PbCdSe2 [Cm], on the lattice of PbZnSe2 by mBJ => me* 0.33 mₑ
beta-InSe [P63/mmc], -4.5% biaxial strain in the (0001) plane, other dimensions held by LDA => me* 0.09 mₑ [lab value: unstrained InSe (phase not stated): electron mass 0.143 m_e]